Computed values

Within r²SCAN, Hf$_6$ZnGa$_2$ (space group No. 189) is found to have a near-Fermi-level density of states (DOS, window half-width ≈ 0.4 eV) of 0.832 states/eV per atom.

Pd$_5$Al$_3$ (space group No. 55) was studied in r²SCAN+SOC, where its near-Fermi-level density of states (DOS, window half-width ≈ 0.4 eV) equals 0.321 states/eV per atom.

The Sc$_{Mo}$ defect in BaMoO$_3$ (space group No. 194) (1 in every 8 substituted) was studied in HSE, where its near-Fermi-level density of states (DOS, window half-width ≈ 0.4 eV) equals 0.292 states/eV per atom.

Within TM, Sb$_{10}$Se$_3$ (space group No. 166) is found to have a near-Fermi-level density of states (DOS, window half-width ≈ 0.4 eV) of 0.158 states/eV per atom.

Within r²SCAN, Sc$_2$IrCrO$_8$ (space group No. 65) is found to have a near-Fermi-level density of states (DOS, window half-width ≈ 0.4 eV) of 0.291 states/eV per atom, a spin polarisation of the electronic states near the Fermi level of 60.09 % and a maximum spin magnetic moment on a single atom of 1.384 μB.

Within r²SCAN, the neutral Va$_{Ba}$ defect (site 1 of 2) in Ba$_2$AgCu (space group No. 160) (cell size N$_{atoms}$ = 28) is found to have a near-Fermi-level density of states (DOS, window half-width ≈ 0.4 eV) of 0.737 states/eV per atom.

Within GGA-PBEsol, the neutral Li$_{Cr}$ defect in NaLi$_2$CrO$_4$ (space group No. 121) (cell size N$_{atoms}$ = 32) is found to have a near-Fermi-level density of states (DOS, window half-width ≈ 0.4 eV) of 0.363 states/eV per atom, a spin polarisation of the electronic states near the Fermi level of -39.87 %, a total spin magnetic moment of the cell of 1.003 μB and a maximum spin magnetic moment on a single atom of 0.244 μB.

Hf$_3$Zr$_2$C$_2$N$_3$ (space group No. 12) was studied in optB88-vdW, where its near-Fermi-level density of states (DOS, window half-width ≈ 0.4 eV) equals 0.228 states/eV per atom.

Within BEEF-vdW, a neutral Ge vacancy (site 4 of 5) in Ge5Si7C4 (space group P1) (32-atom cell) is found to have a near-Fermi-level density of states (DOS, window half-width ≈ 0.4 eV) of 0.164 states/eV per atom.

Within mBEEF, a neutral Mg vacancy (site 1 of 2) in Mg2Cu (space group Fddd) (36-atom cell) is found to have a near-Fermi-level density of states (DOS, window half-width ≈ 0.4 eV) of 0.324 states/eV per atom.

Within DFT-LDA, YZn$_{12}$ (space group No. 12) is found to have a near-Fermi-level density of states (DOS, window half-width ≈ 0.4 eV) of 0.222 states/eV per atom.

The neutral Va$_{Ba}$ defect in BaRhAl$_6$ (space group No. 123) (cell size N$_{atoms}$ = 32) was studied in DFT-LDA, where its near-Fermi-level density of states (DOS, window half-width ≈ 0.4 eV) equals 0.427 states/eV per atom.